DFT results

[DD-r²SCANH with spin-orbit coupling] CuC3H6S3I (P-1): excess of the least direct gap over the band gap by DD-r2SCANH = 0.26 eV
[DD-r²SCANH with spin-orbit coupling] PbSb2O6-type SrSb2O6: excess of the least direct gap over the band gap by DD-r2SCANH = 0.19 eV
[DD-r²SCANH with spin-orbit coupling] sodium indium telluride (NaInTe2) (I4/mcm, No. 140): excess of the least direct gap over the band gap by DD-r2SCANH = 0.27 eV
[DD-r²SCANH with spin-orbit coupling] Ca2CdSe3 (Cc): excess of the least direct gap over the band gap by DD-r2SCANH = 0.02 eV
[DD-r²SCANH with spin-orbit coupling] zirconium rhodium arsenide (ZrRhAs) (F-43m, No. 216): excess of the least direct gap over the band gap by DD-r2SCANH = 0.26 eV
[DD-r²SCANH with spin-orbit coupling] barium bismuth oxide (Ba2Bi2O5) (P21/c, No. 14): excess of the least direct gap over the band gap by DD-r2SCANH = 0.12 eV
[DD-r²SCANH with spin-orbit coupling] K2ZnGeO4 (Pca21, No. 29): excess of the least direct gap over the band gap by DD-r2SCANH = 0.02 eV
[DD-r²SCANH with spin-orbit coupling] Sb(BF4)F4 (Cmcm, No. 63): excess of the least direct gap over the band gap by DD-r2SCANH = 0.00 eV
[DD-r²SCANH with spin-orbit coupling] BaGa4O7 (C2/c): excess of the least direct gap over the band gap by DD-r2SCANH = 0.00 eV
[DD-r²SCANH with spin-orbit coupling] copper zinc indium sulfide (Cu2ZnIn2S5) (C2221, No. 20): excess of the least direct gap over the band gap by DD-r2SCANH = 0.00 eV
[DD-r²SCANH with spin-orbit coupling] double perovskite Sr2MgUO6: excess of the least direct gap over the band gap by DD-r2SCANH = 0.00 eV
[DD-r²SCANH with spin-orbit coupling] cesium calcium fluoride (Cs4Ca3F10) (I4/mmm, No. 139): excess of the least direct gap over the band gap by DD-r2SCANH = 0.06 eV
[DD-r²SCANH] KNaS2O7 (P-1, No. 2): excess of the least direct gap over the band gap by DD-r2SCANH = 0.06 eV
[DD-r²SCANH with spin-orbit coupling] Be2Si2AsP3 (C2): excess of the least direct gap over the band gap by DD-r2SCANH = 0.12 eV
[DD-r²SCANH with spin-orbit coupling] La3SbO7 (Cmcm): excess of the least direct gap over the band gap by DD-r2SCANH = 0.33 eV
[DD-r²SCANH] orthorhombic KSCN: excess of the least direct gap over the band gap by DD-r2SCANH = 0.05 eV
[DD-r²SCANH with spin-orbit coupling] titanium tin oxide (TiSnO4) (P-421m, No. 113): excess of the least direct gap over the band gap by DD-r2SCANH = 0.00 eV
[DD-r²SCANH with spin-orbit coupling] sulvanite-type Cu3TaSe4: excess of the least direct gap over the band gap by DD-r2SCANH = 0.54 eV
[DD-r²SCANH with spin-orbit coupling] ordered BaHf0.5Ti0.5O3 (P4mm, No. 99): excess of the least direct gap over the band gap by DD-r2SCANH = 0.05 eV
[DD-r²SCANH with spin-orbit coupling] Ra3Sb2O8 (R-3m, No. 166): excess of the least direct gap over the band gap by DD-r2SCANH = 0.00 eV
[DD-r²SCANH with spin-orbit coupling] perovskite NaSbO3: excess of the least direct gap over the band gap by DD-r2SCANH = 0.00 eV
[DD-r²SCANH with spin-orbit coupling] CdAlSbS (Pca21, No. 29): excess of the least direct gap over the band gap by DD-r2SCANH = 0.00 eV
[DD-r²SCANH with spin-orbit coupling] strontium aluminum arsenide (Sr3Al2As4) (C2/c, No. 15): excess of the least direct gap over the band gap by DD-r2SCANH = 0.00 eV
[DD-r²SCANH with spin-orbit coupling] indium gallium nitride (InGa2N3) (P63mc, No. 186): excess of the least direct gap over the band gap by DD-r2SCANH = 0.00 eV